uncovered (110) face of tungsten, surface W atom (bonded to 10 W, and to O and C of the adsorbate; level with the adsorbate-free surface's top heavy atom; one of 3 alike) beside the adsorbed product of the step W(CO)6 → W(CO)5* + CO*, θ = 0.88 nm⁻² | r2SCAN on r2SCAN+rVV10 geometries (remark: the product may have lower forms) | W Bader charge (ground state): 0.38 e | net Bader charge of the core-ionized tungsten atom, core-hole charge included: -0.19 e | spread of the W 4f7/2 initial-state shifts across like atoms (highest minus lowest): 0.22 eV
bismuth cluster (n = 5) on a bare alpha-phase Al2O3(0001) substrate, no chemical reaction with the support | r2SCAN+rVV10 (remark: this method missed its lab check; the flat form isn't level) | energy of the heaped or upright form less the flat-lying form: -0.04 eV
a-InGaZnO4, In atom (bonded to 5 O; 2.63 Å from the defect) at an O vacancy holding two H (charge +2; as one H on metal and a hydroxyl; the missing O was bonded to 3 In and 1 Zn; nearest metals In at 1.8 Å, Zn at 2.0 Å, In at 2.4 Å, In at 2.6 Å and Ga at 3.5 Å) | DFT (r2SCAN) (remark: not checked against measurements; a learned potential made the glass; includes a lasting rearrangement of the glass; without the cell's charged background, about 0.2 eV higher per unit of positive charge; with the core hole its sign may differ) | initial-state contribution to the In 1s binding energy shift from the average over In atoms in the defect-free film: 0.59 eV | initial-state indium 1s core-electron binding energy minus that of the same atom without the defect: 0.17 eV
Al-terminated θ-CuAl2(110) with 8.0 O atoms per nm², deposited at random and annealed, mean of 2 samples, cut with its top layer 1.35 Å above the next (Al) layer, termination variant 1, 163 Å² surface cell | LAK + Boltzmann transport (remark: the same calculation in r2SCAN missed its lab check on pure metals) | drift-momentum loss fraction 1 − p on electron scattering (specular = 0): 0.763 | Δρ·d per surface, thick-film limit, averaged over current directions: 10.25 μΩ cm nm | dρ/d(1/t) per surface in the thick-film limit, J ∥ [001]: 10.17 μΩ cm nm | dρ/d(1/t) per surface in the thick-film limit, J ∥ [1-10]: 10.33 μΩ cm nm
ruthenium metal (Ru) (#225), zirconium on a ruthenium site at a coherent twin boundary (CTB) on (111) | DFT (r2SCAN) (remark: this method missed its lab check) | change in fault energy per 1% of sites, estimated for a dilute random solid solution: -1.6 mJ/m²
3C-SiC (F-43m) with Ga on 1.56% of the Si sites (7.6×10²⁰ cm⁻³), periodic array of neutral dopants, at the undoped r2SCAN lattice, no spin-orbit coupling | DFT (r2SCAN) (remark: not checked against measurements) | doping-induced shift of the lowest sublevel of the split valence band edge: -0.300 eV | spectral weight (SW) of the lowest of the levels split from the top of the valence band: 17 % | doping-induced shift of the second-lowest sublevel of the split valence band edge: 0.106 eV | spectral weight of the second-lowest VBM-derived level: 81 %
Si(001) 2×1 surface, H-terminated away from the reaction site, with one P atom immediately beneath the site, reaction Cl* + H* → HCl(g) (recombinative desorption) at the two atoms of one dimer (Si-Cl and Si-H), 2.36 nm² surface cell | rev-vdW-DF2//r2SCAN+rVV10 (remark: r2SCAN+rVV10 missed its lab check on barriers) | forward reaction barrier, Ea,fwd: 1.94 eV | reverse activation barrier measured from the adsorbed final state: 0.12 eV | overall activation energy, largest rise from any state to a later one, with desorption included: 1.99 eV
rutile TiO2, (111) film at -2% biaxial strain, space group Cm, the ideal rutile cell's axes a ≤ b | DFT (PBEsol) (remark: not checked against measurements; functionals disagree on whether it's polar; its symmetry isn't settled; undoped rutile TiO2 comes out much too soft) | average polar shift of Ti in the a direction: 0.017 Å | mean polar off-centring of titanium along the b axis: 0.017 Å | mean polar displacement Δ_Ti along c: 0.017 Å
(001)-oriented polar orthorhombic Hf0.5Zr0.5O2 (space group Pca2_1) between short-circuited (110)-oriented tungsten electrodes, 8 cation planes thick, ordered alloy, bcc W strained to fit the film, abrupt single-domain model, polarization counted from cubic fluorite, with Ti in place of all the outermost cations at its top interface, polarized toward the top interface, at the interface that the polarization points toward | r2SCAN+rVV10 (remark: not checked against measurements; the film reconstructed here) | height of the first electrode layer above the film's outermost cations: 2.41 Å | corrugation of the electrode plane nearest the film: 0.36 Å | areal charge density σ of the nearer electrode half from Bader analysis: 1.43 e/nm² | Bader atomic charge averaged over the film's outermost O atoms: -1.20 e | maximum protrusion of film oxygen beyond the film's outermost cations: 1.17 Å
C in place of one Ni atom 2.1 Å below the Al/Ni-terminated NiAl(110) surface, C relaxes off the site | rev-vdW-DF2 (remark: metastable, as the impurity lies over 1 eV lower away from the site) | C height above the topmost atoms of the clean surface: -2.11 Å | off-site displacement of C: 1.12 Å | closest carbon–nickel contact distance: 1.97 Å | closest carbon–aluminum contact distance: 2.03 Å | C Bader charge: -2.21 e | maximum host-atom displacement Δr_max: 0.21 Å
one iron atom on free-standing graphene with a double vacancy whose 4 edge atoms are replaced by oxygen | RPBE on r2SCAN+rVV10 geometries (remark: the same calculation in r2SCAN+rVV10 missed its lab check; a lower state that displaces an atom of the sheet isn't counted) | binding strength at the deepest site, measured from the isolated atom (positive if bound): 0.84 eV | most favourable site energy, adatom on the perfect sheet taken as zero: -0.87 eV
wurtzite aluminum nitride (#186), point defect C_N, total magnetic moment 1 μB for q = +4 and 0 μB for q = +3 | DD-r2SCAN (remark: it has rearranged away from the named sites; one charge is never the lowest (negative U); a lower electronic state was found; an unsure charge correction; such values missed their lab check) | energy released on relaxing charge state +4 from the equilibrium geometry of charge state +3 to its own: 1.39 eV | Huang–Rhys S of the final charge state +4 after a vertical transition at the geometry of charge state +3: 28 | effective harmonic phonon energy of the q = +4 potential energy curve in the +4/+3 configuration coordinate diagram: 45 meV | energy released on relaxing charge state +3 from the equilibrium geometry of charge state +4 to its own: 1.30 eV | Huang–Rhys S of the final charge state +3 after a vertical transition at the geometry of charge state +4: 31 | effective harmonic phonon energy of the q = +3 potential energy curve in the +4/+3 configuration coordinate diagram: 37 meV
reaction 2 CuAl2(s) + Al(CH3)2Cl(g) → 2/3 Al4C3(s) + 1/3 AlCl3(s) + 2 CuAl(s) + 3 H2(g) | rev-vdW-DF2 (remark: this method missed its lab check, putting depositions too far uphill) | electronic energy change of the reaction, ΔE: -0.31 eV | reaction Gibbs energy at 200 °C with all gaseous species at partial pressures of 1 bar: -1.30 eV | reaction Gibbs energy at 300 °C with all gaseous species at partial pressures of 1 bar: -1.39 eV | reaction Gibbs energy at 400 °C with all gaseous species at partial pressures of 1 bar: -1.50 eV
Si3N4(0001) (β phase, NH2: 6.0 nm⁻², NH: 6.0 nm⁻²), Cl atom (in BClH2N; bonded to B) of the adsorbed product of the step N-BCl2* + NH3 → N-BCl(NH2)* + HCl (earlier: BCl3 binds at N-H and loses Cl as HCl), θ = 0.67 nm⁻² | PBEsol ΔSCF on r2SCAN+rVV10 geometries (remark: not checked against measurements; the product may have lower forms) | Cl 2p3/2 binding energy minus that of Cl bonded to B in gaseous BCl3: -3.24 eV
an isolated pair of neutral Sc and Ta atoms, lowest electronic state found, the interaction energy over the bare nuclei's repulsion | scalar-relativistic r2SCAN (remark: not checked against measurements; lacks spin-orbit coupling, which matters here) | screening function at an interatomic distance of 1.6 Å: 0.000365 | screening function at an interatomic distance of 1.8 Å: 3.04e-06 | screening function at an interatomic distance of 2 Å: -0.000159 | screening function at an interatomic distance of 2.2 Å: -0.000212
dissociation step Mo(NH2)I3(ad) → MoI3(ad) + NH2(ad) on β-Mo2N(001) with mixed Mo/N termination | harmonic transition-state theory on rev-vdW-DF2 (remark: this method missed its lab check on barriers; the program warned about an electronic state; close to its periodic image, so may depend on the cell's size; further bonds break past the saddle) | lg(k_fwd/s⁻¹) at 200 °C: 0.5 | lg(k_fwd/s⁻¹) at 300 °C: 2.7 | lg(k_fwd/s⁻¹) at 400 °C: 4.3
clean Co(0001) vs. methylated amorphous SiO2 as a proxy for SiOCH, with Si-CH3 and OH densities of 2.8 and 1.4 nm⁻², initial uptake of tricarbonyl(trimethylenemethane)ruthenium after the inhibitor bis(dimethylamino)dimethylsilane (100 Pa; a layer with a one-molecule gap in each cell wherever it stays, which leaves Co(0001) and SiOCH with none), precursor pressure of 10 Pa | transition-state theory on r2SCAN+rVV10 (no better than guessing on published processes) (remark: this method missed its lab check on sticking probabilities; first steps on ideal surfaces, not a film's selectivity; one patch of a glass that a learned potential made; the slab may have a lower form; this approach missed its lab check on selectivity; uptake on Co(0001) may be too high; uptake on SiOCH may be too low) | log10 of the Co(0001)/SiOCH uptake rate ratio at 150 °C: 11.0
amorphous In-Ga-Zn-O (In:Ga:Zn = 5:1:6), O atom (bonded to 2 In and 1 Zn; 3.75 Å from the defect) at interstitial H (charge -1; as H on metal; nearest metals In at 1.9 Å, In at 2.0 Å, In at 2.2 Å, Zn at 2.9 Å and In at 3.5 Å) | LAK on r2SCAN geometries (remark: such values missed their lab check; a learned potential made the glass; usually not the lowest form at this charge; includes a lasting rearrangement of the glass) | ¹⁷O quadrupole coupling constant (C_Q): 2.47 MHz
perovskite (SrTiO3)_4 containing 1 substitutional Ba at Sr positions, (001) film clamped to the lattice of SrVO3, space group Cmm2, pseudocubic axes a ≤ b | r2SCAN+rVV10 (remark: not checked against measurements; for one orientation of the dopants; the cell is polar, so this may be a frozen ferroelectric's response; omits the quantum motion that keeps real SrTiO3 non-polar; includes local shifts around the defects) | ionic polarization P_ion (nominal charges): 25.7 μC/cm2
x = 1.75 composition of a-SiOₓ modeled by Si40O70, reaction Si-O + NH3 → Si-NH2 + H-O of one molecule with one Si-O bond, for a representative 1.63 Å Si–O bond, attacked Si coordinated by 3 O and 1 Si, leaving O by 2 Si, Si–O–Si angle 147° | r2SCAN+rVV10 (remark: barely checked against measurements; the glass is a bond-switching model; probably about 0.2 eV too low, to judge by coupled cluster on molecules; the attacked bond doesn't fully break) | ΔE‡ (relative to the separated gas molecule and glass): 1.90 eV
amorphous In-Ga-Zn-O (In:Ga:Zn = 5:1:3), H atom (of a hydroxyl; nearest O at 0.997 and 1.74 Å; its O has Zn at 1.96 Å (which has 4 O), In at 2.20 Å (6 O), In at 2.63 Å (6 O)) at interstitial H (charge +1; as a hydroxyl; nearest metals Zn at 2.4 Å, In at 2.5 Å, In at 2.8 Å, In at 3.0 Å and In at 3.1 Å) | DFT (r2SCAN) (remark: such values missed their lab check, which had only other elements; a learned potential made the glass) | C_Q(²H): 0.201 MHz | asymmetry ηQ of the quadrupole coupling tensor: 0.11
an isolated pair of neutral Ni and W atoms, lowest electronic state found, head-on collision, by centre-of-mass energy | scalar-relativistic CCSD(T) (remark: not checked against measurements; lacks spin-orbit coupling, which matters here; less sure, as one determinant describes the pair poorly) | internuclear separation at closest approach for E = 1 eV: 1.759 Å | internuclear separation at closest approach for E = 3 eV: 1.649 Å | internuclear separation at closest approach for E = 30 eV: 1.283 Å | internuclear separation at closest approach for E = 100 eV: 1.056 Å
gaseous Ru(dmpd)⁻, triplet, anion of: (2,4-dimethylpentadienyl)ruthenium | B2GP-PLYP-D3(BJ)//ωB97X-D3(BJ) | electronic energy difference E(quintet) − E(triplet): 0.64 eV
cleavage of the Sn–O bond by aqueous F⁻ in the Sn(OH)3-OSn(OH)3 cluster model of SnO2, 4 additional explicit water molecules, 1 M etchant, pathway in which the metal first binds the incoming group | ωB97M-V/SMD//B3LYP-D4 (remark: this method missed its lab check; the change with temperature is unreliable; the metal has fewer neighbors than in many solids, so may react far more easily than its film; the metal may hold too few waters; ωB97M-V's barriers on metals are below measured ones; forms with a further bridge, which can be much lower, were left out) | ΔG‡(80 °C, largest rise from reactants or any earlier minimum): 49.0 kJ mol⁻¹ | log10(k_Eyring/s⁻¹) per bond at 80 °C with 1 mol/L etchant: 5.6
SiO2/Si(001) under 1.5% biaxial compressive strain, Si dangling bond (backed by two Si and one O) (charge 0; spin moment 1 μB; 0.8 Å into the Si from the interface; nearest its centre are Si at 0.0 Å, O at 1.6 Å and Si at 2.3 Å) in a stack | PBEsol on HSE06 geometries (remark: atoms' shifts narrowly missed their lab check; one small model of the interface) | defect-induced O 1s BE shift in the initial-state approximation (one atom, 3.7 Å from the defect center): 0.02 eV | mean defect-induced chemical shift of the silicon 2p binding energy (initial state, 2 atoms, lower-valued of 2 environments at 3.7 Å from the defect centre): -0.03 eV | initial-state Si 2p core-level shift (CLS) in binding energy due to the defect for a single atom at 3.7 Å from its centre (higher in value of 2 inequivalent sites there): 0.05 eV | defect-induced initial-state Si 2p binding-energy shift averaged over 3 atoms 3.8 Å from the defect center: 0.01 eV | defect-induced O 1s BE shift in the initial-state approximation (one atom, 3.8 Å from the defect center): 0.02 eV | defect-induced O 1s BE shift in the initial-state approximation (one atom, 3.9 Å from the defect center): -0.04 eV
P-doped silica glass (PSG, atomic P/Si = 1/8, Si32P4O74 supercell), reaction Si-O + HCl → Si-Cl + H-O of one molecule with one Si-O bond, one bond selected for low ETS, r = 1.63 Å, CN(attacked Si) = 4 O, CN(leaving O) = 2 Si, θ(Si–O–Si) = 137° | rev-vdW-DF2 on r2SCAN+rVV10 geometries (remark: not checked against measurements; the glass is a bond-switching model) | energy of the molecular precursor state relative to the gas-phase molecule plus the empty glass: -0.38 eV
aqueous cleavage of the Si-O bond of SiH-O at a corner of the cage Si4O6, whose other corners bear H (a cluster model of hydrogen silsesquioxane) by HF, associative pathway, 3 additional explicit waters, etchant concentration 1 mol/L | ωB97M-V/SMD//B3LYP-D4 (remark: this method missed its lab check) | Gibbs free energy of the reactant complex relative to the separated reactants at 25 °C: 33.1 kJ mol⁻¹ | G_rel of the Si–F bond-forming, H-transfer transition state TS1 (25 °C, zero at separated reactants): 38.7 kJ mol⁻¹ | Gibbs free energy of the intermediate (adduct) relative to the separated reactants at 25 °C: 24.8 kJ mol⁻¹ | G_rel of the product complex (25 °C, reference: infinitely separated reactants): -52.1 kJ mol⁻¹
gas-phase reaction ZnCl(NCO) → ZnCl + NCO | a collision-limit estimate on PBE0-D3(BJ) (remark: not checked against measurements) | common logarithm of an upper bound on the high-pressure-limit rate constant in s⁻¹ at 200 °C: -27.4 | common logarithm of an upper bound on the high-pressure-limit rate constant in s⁻¹ at 300 °C: -19.5 | common logarithm of an upper bound on the high-pressure-limit rate constant in s⁻¹ at 400 °C: -14.0
amorphous SiO2 with 4.1 OH per nm², band of the bend of OH bonded to Si (mixed with the Si-O stretch of OH bonded to Si; the lower in wavenumber of 2 such; one mode per cell) at the reacting site before the step O-H* + O-SiCl3* → (O)2SiCl2* + HCl (earlier: SiCl4 binds at O-H and loses Cl as HCl), 1.5 nm² cell | r2SCAN+rVV10 (remark: such values missed their lab check in r2SCAN+rVV10; one small patch, and a learned potential made the glass) | ω_harm: 975 1/cm
dissociation of adsorbed SiH2Cl into adsorbed SiHCl and H on Mo/Si-terminated tetragonal MoSi2(110) | rev-vdW-DF2 (remark: this method missed its lab check) | ETS − EIS, with the adsorbed reactant as initial state: 0.24 eV
Ta5As4 (#87), structure optimized with r2SCAN | LAK | vF (Fermi-surface average): 4.40 ×10⁵ m/s
gaseous In(OH2), name: aquaindium | ωB97M-V//ωB97X-D3(BJ) | spin degeneracy of the electronic ground state: 2